{"compound": "PaPuS4", "space_group": "P4/mmm", "method": "r2SCAN", "computed full band gap of the gapped spin channel [eV]": 1.31}
{"compound": "CuIr₅S₈", "space_group": "F-43m, No. 216", "method": "r2SCAN", "computed full band gap of the gapped spin channel [eV]": 0.28}
{"compound": "KMg3(CO3)4", "space_group": "R32", "method": "r2SCAN", "computed full band gap of the gapped spin channel [eV]": 6.04}
{"compound": "Eu3MnAlS7", "space_group": "P63", "method": "r2SCAN", "computed full band gap of the gapped spin channel [eV]": 1.22}
{"compound": "AgO₃Pt", "space_group": "Fd-3m, No. 227", "method": "r2SCAN", "computed full band gap of the gapped spin channel [eV]": 2.29}
{"compound": "GaMg₆O₈", "space_group": "Fm-3m, No. 225", "method": "r2SCAN", "computed full band gap of the gapped spin channel [eV]": 5.70}
{"compound": "CsS₄U₂", "space_group": "P2/m, No. 10", "method": "r2SCAN+rVV10", "computed full band gap of the gapped spin channel [eV]": 3.36}
{"compound": "AgCs₃F₉Na₂", "space_group": "P-3m1, No. 164", "method": "r2SCAN", "computed full band gap of the gapped spin channel [eV]": 0.76}
{"compound": "Cl₈FrV₂", "space_group": "C2/m, No. 12", "method": "r2SCAN+U+rVV10", "computed full band gap of the gapped spin channel [eV]": 4.31}
{"compound": "K₄LiPa₃Se₈", "space_group": "R-3m, No. 166", "method": "r2SCAN+rVV10", "computed full band gap of the gapped spin channel [eV]": 2.68}
{"compound": "Am₅CeN₆", "space_group": "C2/m, No. 12", "method": "r2SCAN", "computed full band gap of the gapped spin channel [eV]": 1.20}
{"compound": "O₃TcYb", "space_group": "R3c, No. 161", "method": "r2SCAN", "computed full band gap of the gapped spin channel [eV]": 1.83}
{"compound": "CsEuFeO₃", "space_group": "Cmcm, No. 63", "method": "r2SCAN+U", "computed full band gap of the gapped spin channel [eV]": 3.31}
{"compound": "K₂O₁₂Ta₃W", "space_group": "R-3m, No. 166", "method": "r2SCAN", "computed full band gap of the gapped spin channel [eV]": 3.81}
{"compound": "Rb4NpSe5", "space_group": "I4", "method": "r2SCAN+rVV10", "computed full band gap of the gapped spin channel [eV]": 2.15}
{"compound": "As₂Eu₂O₇", "space_group": "P1, No. 1", "method": "r2SCAN", "computed full band gap of the gapped spin channel [eV]": 3.89}
{"compound": "NaNp₃S₈Tl₄", "space_group": "R-3m, No. 166", "method": "r2SCAN+rVV10", "computed full band gap of the gapped spin channel [eV]": 1.84}
{"compound": "Mn₃NbO₂₄P₆", "space_group": "R3, No. 146", "method": "r2SCAN+U", "computed full band gap of the gapped spin channel [eV]": 2.50}
{"compound": "CCl₁₃Cs₄Sc₆", "space_group": "I4₁/amd, No. 141", "method": "r2SCAN+rVV10", "computed full band gap of the gapped spin channel [eV]": 0.70}
{"compound": "Cr₄Mn₃O₁₂Sr", "space_group": "Im-3, No. 204", "method": "r2SCAN+U", "computed full band gap of the gapped spin channel [eV]": 3.84}
{"compound": "Eu₆O₁₂Re", "space_group": "R-3, No. 148", "method": "r2SCAN", "computed full band gap of the gapped spin channel [eV]": 2.56}
{"compound": "Mn3In2O8", "space_group": "C2/m", "method": "r2SCAN+U", "computed full band gap of the gapped spin channel [eV]": 1.10}
{"compound": "Ag₄F₁₉Zn₆", "space_group": "C2, No. 5", "method": "r2SCAN", "computed full band gap of the gapped spin channel [eV]": 3.46}
{"compound": "EuSe₃Sr₂", "space_group": "P-3m1, No. 164", "method": "r2SCAN+rVV10", "computed full band gap of the gapped spin channel [eV]": 2.56}